Computed values

Er2Pt2O7 [Fd-3m], temperature: 300
functional: r2SCAN
largest eigenvalue of κ_lat (r2SCAN, phonon BTE, T = 300 K): 17.08 W/mK
r2SCAN-BTE orientationally averaged lattice thermal conductivity at 300 K in the isotopically pure limit: 17.18 W/mK
4-phonon to total scattering rate ratio for heat-carrying modes (phonon BTE, r2SCAN, 300 K): 4.3 %
MFP below which phonons contribute 50% of κ_lat at 300 K (r²SCAN, BTE): 189.3 nm
lattice contribution to the thermal conductivity along a at 300 K (Boltzmann transport, r2SCAN functional): 17.08 W/mK
lattice contribution to the thermal conductivity along b at 300 K (Boltzmann transport, r2SCAN meta-GGA): 17.08 W/mK

Cu2CdGeSe3S [Cm]
functional: AMSET without the carriers' screening of phonons (r2SCAN's bands fitted to HSE06's, with spin-orbit coupling)
hole mobility at 600 K (AMSET): 40 cm2/V·s
maximum p-type power factor at 600 K from AMSET: 27.3 μW/(cm K²)
AMSET thermopower at 600 K for 10¹⁹ cm⁻³ hole doping: 410 uV/K
dimensionless figure of merit at 600 K, optimized over hole concentration, for an assumed phonon thermal conductivity: 0.81
AMSET-calculated p-type mobility at 600 K along the axis with the second-highest mobility: 29 cm2/V·s
polar optical phonon scattering rate of holes in the pure crystal at 600 K: 59.5 per ps

ordered ZnSe0.75S0.25 [P-43m], temperature: 600, bands: hse06, carriers: holes, doping: 19
functional: derived from AMSET without the carriers' screening of phonons (r2SCAN's bands fitted to HSE06's, with spin-orbit coupling), and from the phonons' Boltzmann equation (r2SCAN+rVV10)
peak p-type ZT at 600 K with the lattice thermal conductivity scaled from 300 K: 0.079

Tb2NiMnO6 [P21/c]
functional: r2SCAN+U
incompressibility: 196 GPa

ZrNi3Ga2 [P63/mmc]
functional: r2SCAN
theoretical density: 8.30 g/cm3
signed distance to the hull of all other phases (positive above): 3 meV/atom
cohesive energy E_c: 4.74 eV per atom
DOS(E_F): 0.51 per eV per atom

Sr2ScRuO6 [C2/m]
functional: r2SCAN
computed E_g: 0.78 eV

ZrNb5C6 [C2/m]
functional: phonons alone in r2SCAN, at 300 K
electronic mean free path ℓ at T = 300 K from r²SCAN, with any spin–orbit coupling correction included: 3.5 nm
phonon contribution to the electrical resistivity at 300 K: 28.51 μΩ-cm

CaAl2Si2-type BaMg2As2
functional: r2SCAN+rVV10
net magnetic moment μ: 0.00 μ_B/atom